Computed values

With DFT-PBEsol, we obtain for a neutral Au vacancy (site 2 of 3) in MnAu7 (space group I4/mmm) (32-atom cell) a N(E) within ~0.4 eV of EF of 0.400 states/eV per atom, a net μ_spin per cell of 0.045 Bohr magnetons, a max. atomic spin moment ms of 4.227 Bohr magnetons and a spin polarization near the Fermi level of 0.52 %.

Calculations on Ru3Rh (space group Imm2) with DFT-PBEsol yield a computed energy gap of 0.00 eV.

With DFT-PBEsol, we obtain for Y4PtAu3 (space group Pmm2, no. 25) a N(E) within ~0.4 eV of EF of 0.663 states/eV per atom.

Calculations on the Al4N3P(11-20) surface (space group P3m1, no. 156) (4.9 Å thick film) with PET-MAD-S 1.6 (machine-learned potential) yield a surface energy per unit area of 1.43 J/m².

With PET-MAD-S 1.6 (machine-learned potential), we obtain for Mg6BiSbN (space group F-43m, no. 216) a Hill shear modulus of 21.62 GPa, an isotropic Young's modulus in the Voigt–Reuss–Hill (VRH) scheme of 57.25 GPa, a largest normal-mode wavenumber at the simulation cell's Brillouin-zone center of 434.7 cm⁻¹, a mixing energy relative to Mg6Bi2N and Mg6Sb2N in the Fm-3m structure of 1.684 meV atom⁻¹, a νH of 0.324 and a polycrystalline longitudinal sound velocity of 4.272 km/s.

With DFT-PBEsol, we obtain for HfZr6N7 (space group C2/m, no. 12) a N(E) within ~0.4 eV of EF of 0.309 states/eV per atom.

With hybrid DFT (HSE06), we obtain for a substitutional Sb impurity at the Si site (4-fold site) in Ca2Ni4AlSi3 (space group C222, no. 21) (1 out of 9) (remark: doubtful: the cells may differ in a second way, such as a distortion that only some of them made, so their differences needn't come from the stated change) a N(E) within ~0.4 eV of EF of 0.409 states/eV per atom.

With MEAM (force field), we obtain for Pt3Cu2 (space group P4/m, no. 83) a min. optical phonon freq. at Γ (imag. as negative) of 84.15 cm⁻¹.

Calculations on the Ta3Cu2Al3(11-20) surface (space group P3m1, no. 156) (4.4 Å thick film) with DFT (r2SCAN) yield an average nearest-neighbor distance of 2.533 Å, a film thickness (nucleus to nucleus) of 2.461 Å and a shortest interatomic distance d_min of 2.464 Å.

With DFT-PBEsol, we obtain for As substituting for Bi in Cs2LiBi (space group Cmcm) (1 in 8) a substitution energy of 0.07 eV.

Calculations on a neutral vacancy on the N sublattice (next to 3 Ga and 1 In) in In2Ga4N5As (space group P3, no. 143) (supercell size: 36 atoms) with DFT-PBEsol (remark: doubtful) yield a net μ_spin per cell of 0.389 Bohr magnetons and a max. atomic spin moment ms of 0.015 Bohr magnetons.

With SCAN+rVV10, we obtain for BiSb3Te6 (space group Imm2) a N(E) within ~0.2 eV of EF of 0.645 states/eV per atom.